Simulation summary

K2NiPdF6 (P4/mbm), element: Pd by r2SCAN+U+V (U and V by linear response) → highest r2SCAN+U+V on-site magnetic moment 1.76 μ_B
Y5Sc2B13 (Pm) by PBE → G-modulus 114 GPa, E 270 GPa